DFT results

[B3LYP] ordered Mg0.6Zn0.4O (I4/mmm): calculated smallest direct gap = 5.323 eV
[LDA] tungsten(IV) sulfide (P63/mmc), two-dimensional structure, 2 layers: calculated smallest direct gap = 1.863 eV [experiment: bulk WS2 (P63/mmc): smallest direct gap 2.0 eV (300 K, A exciton transition energy, exciton binding not added)]
[HSE06@PBE] Rb3BrI2 (P4/mmm), (110) facet, 12.1 Å film: calculated smallest direct gap = 4.325 eV
[HSE06@PBE] SiO2, (10-10) film, about 7 Å thick: calculated smallest direct gap = 4.029 eV
[PBE+D3(BJ)] BiSbSe3 (C2/m), sheet, 2 layers: calculated smallest direct gap = 0.498 eV
[HSE06@PBE] Sn2GeSeTe2 (P21/m), (010) facet, 8.7 Å film: calculated smallest direct gap = 1.080 eV
[rVV10] MoW2S4Se2 (Cm), two-dimensional structure, 2 layers: calculated smallest direct gap = 1.405 eV
[GLLB-SC] Sc2Ge2S5 (P-3m1), two-dimensional structure, 1 layer: calculated smallest direct gap = 1.698 eV